HISS predicts that the Cr2Mn (0001) surface (#164) (film thickness 12.2 Å) (remark: doubtful: it includes the strain energy of another functional's geometry) has a surface energy per unit area of 3.7 J/m2.
hybrid DFT (HSE06) gives GaAl4PAs4 (#44) a calculated minimum direct band gap of 2.186 eV.
DFT (r2SCAN) predicts that the HfRhNiSn (110) surface (#216) (film thickness 4.5 Å) has a surface energy per unit area of 1.5 J/m2.
DFT (r2SCAN) predicts that B substituting for Ge (4-fold site) in Ge3N4 (I41/amd) (1 in 12) has a calculated largest gap near E_F of 2.575 eV and a calculated gap between the highest occupied and lowest unoccupied levels of 0.000 eV.
DFT (r2SCAN) gives LaYNb2O8 (#82) a D_calc of 5.664 g/cm^3, an average nearest-neighbor distance of 1.963 Å, an a-axis length of 5.304 Å, a c of 11.29 Å, a mean La–neighbor distance (8 nearest neighbors) of 2.476 Å and a mean Y–neighbor distance (8 nearest neighbors) of 2.389 Å.
v2-sregTM predicts that the (101) surface of MoCo3Al2 (P4/mmm) (13.1 Å film) has a mean density of states in a window of roughly ±0.2 eV centred on E_F of 0.599 states/eV per atom.
MACE-MPA-0 (machine-learned potential) predicts that Pt substituting for Au (next to 3 Au) in La2Au3Cu (Pmm2) (1 in 12) has a substitution energy of -0.4 eV.
PET-OMat-S (machine-learned potential) gives the WMo2Co2 (110) surface (#107) (film thickness 8.8 Å) a surface energy per unit area of 2.5 J/m2.